First-principles data

- HfZrO4 (Cmmm), Mn on Zr's site: DFT (r2SCAN) m_loc(Mn), q = -1, PAW-sphere projection 3.75 μB, m_loc(Mn), q = -2, PAW-sphere projection 4.51 μB